crystal & space group & case & method & remark & result \\
\hline
Ru$_2$Al$_3$ & I4/mmm & N trapped at a vacancy of Ru, N next to 5 Al & RPBE on rescaled r2SCAN geometries & not checked against measurements & interstitial N–vacancy binding energy without zero-point correction (positive = attractive) 1.13 eV; energy released when the vacancy captures an interstitial N atom (positive if exothermic, with r²SCAN zero-point correction) 1.13 eV \\
Ru & P6$_3$/mmc & N trapped at a vacancy, N next to 3 Ru & RPBE on rescaled r2SCAN geometries & not checked against measurements & interstitial N–vacancy binding energy without zero-point correction (positive = attractive) 1.17 eV; energy released when the vacancy captures an interstitial N atom (positive if exothermic, with r²SCAN zero-point correction) 1.18 eV \\
Ni$_3$Si & Pm$\bar{3}$m & N trapped at a vacancy of Si, N next to 1 Si and 4 Ni & RPBE on rescaled r2SCAN geometries & not checked against measurements & interstitial N–vacancy binding energy without zero-point correction (positive = attractive) 1.04 eV; energy released when the vacancy captures an interstitial N atom (positive if exothermic, with r²SCAN zero-point correction) 1.07 eV \\
RhSi & Pnma & N trapped at a vacancy of Rh, N next to 3 Si and 1 Rh & RPBE on rescaled r2SCAN geometries & not checked against measurements & interstitial N–vacancy binding energy without zero-point correction (positive = attractive) 1.98 eV; energy released when the vacancy captures an interstitial N atom (positive if exothermic, with r²SCAN zero-point correction) 1.99 eV \\
Fe & Im$\bar{3}$m & N trapped at a vacancy, ferromagnetic, N next to 5 Fe & RPBE & not checked against measurements & interstitial N–vacancy binding energy without zero-point correction (positive = attractive) 0.71 eV; ZPE-corrected binding energy of interstitial nitrogen to the vacancy (positive for attraction) 0.71 eV \\
TiAl$_3$ & I4/mmm & N trapped at a vacancy of Al, the lowest of the inequivalent Al sites, N next to 3 Al and 2 Ti & PBEsol on rescaled r2SCAN geometries & not checked against measurements & interstitial N–vacancy binding energy without zero-point correction (positive = attractive) 0.95 eV; energy released when the vacancy captures an interstitial N atom (positive if exothermic, with r²SCAN zero-point correction) 0.95 eV \\
W & Im$\bar{3}$m & N trapped at a vacancy, N next to 5 W & PBEsol on rescaled r2SCAN geometries & not checked against measurements & interstitial N–vacancy binding energy without zero-point correction (positive = attractive) 2.56 eV; energy released when the vacancy captures an interstitial N atom (positive if exothermic, with r²SCAN zero-point correction) 2.57 eV \\
Ni & Fm$\bar{3}$m & N trapped at a vacancy, ferromagnetic, N next to 5 Ni & PBEsol on rescaled RPBE geometries & not checked against measurements & interstitial N–vacancy binding energy without zero-point correction (positive = attractive) 0.39 eV; energy released on trapping interstitial nitrogen at the vacancy (positive if exothermic, with RPBE zero-point correction) 0.39 eV \\
RuAl & Pm$\bar{3}$m & N trapped at a vacancy of Al, N next to 1 Al and 4 Ru, one Ru atom moved from its own site to a site of Al & r2SCAN+rVV10 on rescaled r2SCAN geometries & not checked against measurements; the lone vacancy reconstructs, with one Ru atom moved from its own site to a site of Al & interstitial N–vacancy binding energy without zero-point correction (positive = attractive) 0.51 eV; energy released when the vacancy captures an interstitial N atom (positive if exothermic, with r²SCAN zero-point correction) 0.51 eV \\
RhAl & Pm$\bar{3}$m & N trapped at a vacancy of Rh, N next to 4 Al and 1 Rh & r2SCAN+rVV10 on rescaled r2SCAN geometries & not checked against measurements & interstitial N–vacancy binding energy without zero-point correction (positive = attractive) 2.45 eV; energy released when the vacancy captures an interstitial N atom (positive if exothermic, with r²SCAN zero-point correction) 2.45 eV \\
TiAl & P4/mmm & N trapped at a vacancy of Al, N next to 1 Al and 4 Ti & r2SCAN+rVV10 on rescaled r2SCAN geometries & not checked against measurements; run without spin, though r2SCAN would give the crystal moments & interstitial N–vacancy binding energy without zero-point correction (positive = attractive) 0.79 eV; energy released when the vacancy captures an interstitial N atom (positive if exothermic, with r²SCAN zero-point correction) 0.78 eV \\
OsAl & Pm$\bar{3}$m & N trapped at a vacancy of Os, N next to 2 Al and 3 Os & r2SCAN & not checked against measurements & interstitial N–vacancy binding energy without zero-point correction (positive = attractive) 0.67 eV; ZPE-corrected binding energy of interstitial nitrogen to the vacancy (positive for attraction) 0.67 eV \\